crystal  symmetry  system  method  remark  E$_{surf}$ [J m-2]
intermetallic Ti$_{5}$Ru$_{4}$Ga(1 1 0) surface  P4/mmm, no. 123  thickness t = 4.3 Å  DFT-r2SCAN  -  2.28
CdZn$_{2}$STe$_{2}$(1 0 0) surface  I-4m2, no. 119  thickness t = 8.4 Å  DFT-PBEsol  -  0.27
BaCrO$_{4}$ (barium chromate)  I4$_{1}$/amd, no. 141  (1 1 0)-oriented surface, thickness t = 11.1 Å  PET-OMAD-S (machine-learned potential)  -  0.34
barium strontium rhodium oxide (BaSrRhO$_{3}$)  C2/m, no. 12  (1 0 0)-oriented surface, thickness t = 13.0 Å  DFT-HSE06  doubtful: it includes the strain energy of another functional's geometry  0.55
intermetallic Ti$_{2}$Ru(1 0 0) surface  I4/mmm, no. 139  thickness t = 4.6 Å  r2SCAN+rVV10  -  3.07
intermetallic YZn$_{2}$Ga$_{2}$(1 0 0) surface  I4/mmm, no. 139  thickness t = 12.1 Å  vdW-DF3-opt2  doubtful: it includes the strain energy of another functional's geometry  1.15
ordered Ba$_{0.5}$Sr$_{0.5}$Ge(0 1 0) surface  Pmc2$_{1}$, no. 26  thickness t = 18.8 Å  r2SCAN+D3(BJ)-ATM  -  0.83
Na3BrI2  I4/mmm  (110) surface, 12.6 Å film  DFT-r2SCAN  -  0.12
intermetallic TiRh$_{6}$Al$_{5}$(0 1 0) surface  Cmmm, no. 65  thickness t = 19.0 Å  mBEEF  doubtful: it includes the strain energy of another functional's geometry  1.87
Ni$_{2}$SeTe$_{2}$(0 0 1) surface  P-1, no. 2  thickness t = 14.9 Å  DFT-PBEsol  -  0.29
palladium gold antimonide (Pd$_{6}$AuSb$_{2}$)  C2/m, no. 12  (0 1 0)-oriented surface, thickness t = 6.2 Å  DFT-r2SCAN  -  1.14
MgTaRu2  Fm-3m  (110) surface, 8.8 Å film  DFT-PBEsol  -  2.46